Computed values

[HSE06-D3(BJ)//r2SCAN+rVV10] α-cristobalite SiO2(101) with 4.9 single silanols per nm², etch step (*O)3SiH + H2O(g) → (*O)3Si(OH) + H2(g) (H2O replacing H), 1.63 nm² cell (remark: r2SCAN+rVV10 missed its lab check on barriers): activation barrier (from the adsorbed state) = 1.96 eV, transition-state energy (relative to the separated reactants) = 1.24 eV, reverse barrier (from the adsorbed products) = 2.34 eV
[HSE06-D3(BJ)//r2SCAN+rVV10] Cl-covered Si(001)-2×1, reaction GeH2(g) + Cl* → GeH2Cl* (insertion in a surface bond) at a surface Si atom, 2.36 nm² cell (remark: not checked against measurements): activation barrier (from the adsorbed state) = 0.09 eV, transition-state energy (relative to the separated reactants) = -0.46 eV, reverse barrier = 1.46 eV, overall barrier (largest rise from any state to a later one) = 0.09 eV